With PBE, we obtain for ZrMoO5 (Pmn21) a hole effective mass m$_{h}$* harmonically averaged over directions of 3.468 m₀ and a highest Γ-point phonon frequency of the simulation cell of 937.3 cm⁻¹.